First-principles data

At the r2SCAN level, Li4C3 [C2/m] shows a volume of 9.8 Å³/atom.